[HSE06-D3(BJ) on r2SCAN+rVV10 geometries] monolayer ZrS2 on a polar monolayer of CuBiP2S6, √3×√3 on 1×1 cells, rotated by 30°, the polar layer strained to fit, the polar layer's dipole away from ZrS2, which lies on its side without the Cu (remark: not checked against measurements): electrostatic potential step (vacuum above minus below) = -0.311 V
[optB86b-vdW] monolayer ZrS2 on a polar monolayer of α-In2Se3-type Al2Se3, 1×1 on 1×1 cells, the polar layer strained to fit, the polar layer's dipole away from ZrS2, which lies on its sixfold side (remark: not checked against measurements): electrostatic potential step (vacuum above minus below) = -1.899 V